crystal	symmetry	case	experimental value	functional	remark	result
(100)-oriented CuSbSe surface	Pmn21	3.8 Å film	-	HSE03	-	theoretical smallest direct gap 0.951 eV
η-Mn3N2	I4/mmm	(110) surface, 5.9 Å film	-	HSE06	not the ground state	density of states within about 0.2 eV of the Fermi level 0.256 states/eV per atom; spin polarisation near the Fermi level 43.51 %; largest spin moment on one atom 3.968 μB
Ba2TbSbO6	Fm-3m	Gd substituting for Tb, 1 in 4	-	TASK	-	net spin moment of the cell 25 μB; largest spin moment on one atom 6.725 μB
MgAg5Zn2	I4/mcm	-	-	r²SCAN	-	density of states within about 0.4 eV of the Fermi level 0.259 states/eV per atom
MoSeTe	Imm2	arsenic atom occupying a selenium lattice site (As_{Se}) (site 2 of 2), 1 in 8	-	rVV10	-	theoretical widest gap near the Fermi level 0.419 eV; theoretical gap between filled and empty levels 0.000 eV
Co2Ta	Fd-3m	-	-	optB88-vdW	-	density of states within about 0.4 eV of the Fermi level 1.400 states/eV per atom; spin polarisation near the Fermi level -8.60 %; largest spin moment on one atom 0.277 μB
HfO2	Pca21	lead atom occupying a hafnium lattice site (Pb_{Hf}), 1 in 8	undoped HfO2 (phase not stated): band gap = 5.9 eV	HSE06	-	theoretical widest gap near the Fermi level 3.828 eV; theoretical gap between filled and empty levels 3.828 eV
Mg4Zr5	I4/mmm	-	-	PET-OMat-S (machine-learned potential)	-	bulk modulus 60 GPa
BiSe4Te	P2/m	freestanding sheet, 1 layer	-	r²SCAN	doubtful: it includes the strain energy of another functional's geometry	formation energy -0.04 eV per atom
Hg3MgTe4	I-42m	gallium atom occupying a mercury lattice site (Ga_{Hg}) (site 1 of 2), 1 in 12	-	HSE06	-	theoretical widest gap near the Fermi level 0.649 eV; theoretical gap between filled and empty levels 0.000 eV
(100)-oriented NiRu4V3 surface	I4/mmm	10.5 Å film	-	HSE06	doubtful: it includes the strain energy of another functional's geometry	surface energy 2.92 J/m²
Mo3Se7TeW	Pm	-	-	TASK	-	theoretical widest gap near the Fermi level 1.137 eV; theoretical gap between filled and empty levels 1.137 eV